First-principles data

r²SCAN+rVV10 predicts that HfSnO3 (space group R-3) has a formation energy of -2.8 eV/atom.